orthorhombic LaYIn2 in Pmmm / r²SCAN / volume: 28.6 Å^3/atom